With DD-r²SCANH, we obtain for Ca2HgI4 (space group R-3m) a calculated minimum vertical band gap of 5.060 eV.